DFT results

Task: estimate the HISS result for InAl3Sb2As2 in Amm2.
Answer: calculated minimum direct energy gap 1.238 eV and mh* (harmonic average over directions) 0.199 m0